Calculated properties

Formula, Symmetry, Functional, Average volume per atom [Å3/atom]
Ga4P3Sb, I-42m, PBEsol, 22